Calculated properties

B7Co4Nb3 in #63 was studied in r2SCAN meta-GGA, where its perceptual lightness L* equals 78, its color coordinate a* equals 1, its b* coordinate in CIELAB colour space equals 4 and its C*ab equals 4.